Calculated properties

(101)-oriented alpha-cristobalite SiO$_{2}$ with a silanol number of 4.9 OH/nm2 (all single silanols), reaction Zr-O-H* + Sn(NMe2)4 → Zr-O-Sn(NMe2)3* + HNMe2 (next cycle's ligand exchange; following O-H* + ZrCl4 → O-ZrCl3* + HCl and then O-ZrCl3* + H2O → O-ZrCl2(OH)* + HCl and then O-ZrCl2(OH)* + H2O → O-ZrCl(OH)2* + HCl and then O-ZrCl(OH)2* + H2O → O-Zr(OH)3* + HCl; the grafted Zr is bonded to one O and one OH of the surface), simulation cell of area 1.63 nm²
functional: r2SCAN+rVV10
remark: this method missed its lab check on barriers; a barrierless path may exist
activation barrier (from the adsorbed state): 0.03 eV
transition-state energy (relative to the separated reactants): -1.66 eV
reverse barrier (from the adsorbed products): 0.74 eV
overall barrier (largest rise from any state to a later one, desorption included): 1.20 eV